N4PbSi2 in P2_1/m, no. 11 was studied in HSE06@PBE, where its theoretical E_gap equals 2.20 eV. B3N5Sb2 in Fmm2, no. 42 was studied in rev-vdW-DF2, where its mass per unit volume equals 4.677 g/cm3, its average nearest-neighbor distance equals 1.585 Å, its unit cell dimension a equals 6.499 Å, its b equals 14.43 Å, its lattice parameter c equals 5.239 Å and its mean Sb-site bond distance (CN = 3) equals 2.163 Å. Hg5STe4 in I4/mmm, no. 139 was studied in AM05, where its wavenumber of the lowest-lying optical phonon at the Brillouin zone centre (negative if imaginary) equals -28.01 cm-1. ScInN2 in P4/mmm (+1% uniaxial strain along [001], other dimensions held) was studied in PET-MAD-S 1.6 (machine-learned potential) (remark: without LO-TO splitting), where its highest Γ-point phonon frequency equals 499 cm-1.